With HSE, we obtain for LN-type SnZnO$_{3}$ (+3.6% uniaxial deformation along [1$\bar{1}$00]) an average volume per atom of 11.4 Å³ per atom.
Calculations on Ga$_{6}$AuCa (P4/mmm, tetragonal) ((001)-plane biaxial strain: -1.5%) with GGA-PBEsol yield an average volume per atom of 19.4 Å³ per atom.